First-principles data

SevenNet-0 (machine-learned potential) predicts that ScPt2Zn in I-4m2 has a VRH shear modulus G of 25.30 GPa, a modulus of elasticity (Hill average) of 72.15 GPa, an elastic constant C11 of 203.5 GPa, an elastic constant C12 of 167.6 GPa, an elastic constant C13 of 139.3 GPa and an elastic constant C33 of 179.0 GPa.

PET-MAD-S 1.6 (machine-learned potential) gives Mg2Au3Cu in Cmmm a VRH shear modulus G of 27.27 GPa, a modulus of elasticity (Hill average) of 73.86 GPa, a Poisson's ratio (Hill) of 0.354, a polycrystalline P-wave velocity of 3.202 km s⁻¹, a transverse sound velocity v_t of the polycrystalline aggregate of 1.521 km s⁻¹ and a θ_D from elastic constants of 200.1 K.

MACE-MPA-0+D3(BJ) (machine-learned potential) predicts that BaVF6 in R-3m (remark: doubtful: the cell is unstable against strain in DFT) has a VRH shear modulus G of 22.23 GPa, a modulus of elasticity (Hill average) of 58.28 GPa, an elastic constant C11 of 91.02 GPa, an elastic constant C12 of 45.79 GPa, an elastic constant C13 of 24.75 GPa and an elastic constant C33 of 92.01 GPa.

PET-OMat-S (machine-learned potential) gives MgSc5CuNi5 in Cm a VRH shear modulus G of 40.35 GPa, a modulus of elasticity (Hill average) of 106.5 GPa, a frequency of the highest optical mode at Γ in the computed cell of 271.6 cm⁻¹, a MgSc5Cu6–MgSc5Ni6 mixing energy (Immm endmembers as reference) of -2.630 meV atom⁻¹, a Poisson's ratio (Hill) of 0.320 and a polycrystalline P-wave velocity of 5.364 km s⁻¹.

PET-OMat-S (machine-learned potential) predicts that Ta4Nb4Ru in I4/mmm has a VRH shear modulus G of 43.38 GPa, a modulus of elasticity (Hill average) of 121.1 GPa, an elastic constant C11 of 272.0 GPa, an elastic constant C12 of 153.6 GPa, an elastic constant C13 of 156.1 GPa and an elastic constant C33 of 273.5 GPa.

MACE-MPA-0 (machine-learned potential) gives Mn4VPtC2 in Immm (remark: doubtful: it relaxed to a cell whose proportions differ from the given one's by over 8%) a VRH shear modulus G of 91.03 GPa, a modulus of elasticity (Hill average) of 237.6 GPa, a frequency of the highest optical mode at Γ in the computed cell of 498.1 cm⁻¹, a V5PtC2–Mn5PtC2 mixing energy (Immm endmembers as reference) of 16.13 meV atom⁻¹, a Poisson's ratio (Hill) of 0.305 and a polycrystalline P-wave velocity of 5.782 km s⁻¹.

SevenNet-0 (machine-learned potential) predicts that CaYAl2Si2 in C2/m has a VRH shear modulus G of 24.04 GPa, a modulus of elasticity (Hill average) of 63.17 GPa, an elastic constant C11 of 114.2 GPa, an elastic constant C12 of 61.01 GPa, an elastic constant C13 of 35.16 GPa and an elastic constant C33 of 59.76 GPa.

PET-MAD-S 1.6 (machine-learned potential) gives ordered ZrSb0.5As0.25P0.25 in P-3m1 a VRH shear modulus G of 57.53 GPa, a modulus of elasticity (Hill average) of 146.6 GPa, an elastic constant C11 of 156.7 GPa, an elastic constant C12 of 70.77 GPa, an elastic constant C13 of 90.68 GPa and an elastic constant C33 of 158.5 GPa.

BLYP gives Rb2NaP in P63/mmc a VRH shear modulus G of 6.85 GPa, a modulus of elasticity (Hill average) of 17.48 GPa, an elastic constant C11 of 27.62 GPa, an elastic constant C12 of 11.14 GPa and an elastic constant C13 of 10.15 GPa.

hybrid DFT (HSE06) predicts that AgAlSTe in Cc has a VRH shear modulus G of 19.68 GPa, a modulus of elasticity (Hill average) of 52.51 GPa, a Poisson's ratio (Hill) of 0.334, a polycrystalline P-wave velocity of 4.071 km s⁻¹, a transverse sound velocity v_t of the polycrystalline aggregate of 2.034 km s⁻¹ and a θ_D from elastic constants of 230.2 K.

PET-OMAD-S (machine-learned potential) gives Nb6TeSe in Pm-3 a VRH shear modulus G of 84.53 GPa, a modulus of elasticity (Hill average) of 217.1 GPa, a frequency of the highest optical mode at Γ in the computed cell of 251.5 cm⁻¹, a Nb3Te–Nb3Se mixing energy (Pm-3n endmembers as reference) of 14.89 meV atom⁻¹, a Poisson's ratio (Hill) of 0.284 and a polycrystalline P-wave velocity of 5.534 km s⁻¹.

MACE-MPA-0 (machine-learned potential) predicts that Rh4InSn6 in I-42m has a VRH shear modulus G of 44.08 GPa, a modulus of elasticity (Hill average) of 116.3 GPa, an elastic constant C11 of 173.2 GPa, an elastic constant C12 of 68.61 GPa, an elastic constant C13 of 73.19 GPa and an elastic constant C33 of 192.7 GPa.